Computed values

orthorhombic Yb2Ni4As3P (No. 38)
functional: DFT (r2SCAN)
average nearest-neighbor distance around As (CN = 5): 2.382 Å